* Ag3SbO4 (space group Pmn21): HSE06 computed Eg 1.01 eV
* LiIn₂AsS₂ (space group I4̄m2, no. 119): HSE06 computed Eg 1.55 eV